Calculated properties

ScHfTi$_2$Sb$_2$ in I4mm, no. 107
functional: HSE06
DOS near E$_F$ (about ±0.2 eV): 0.551 states/eV per atom

LiYCu$_2$P$_2$(10$\bar{1}$0) slab in P$\bar{3}$m1, no. 164, 3.4 Å film
functional: BEEF-vdW
DOS near E$_F$ (about ±0.2 eV): 0.300 states/eV per atom